Calculated properties

Crystal, Space group, Functional, E_f [eV atom⁻¹]
trigonal CoNiPCl, P3m1, revPBE, -0.05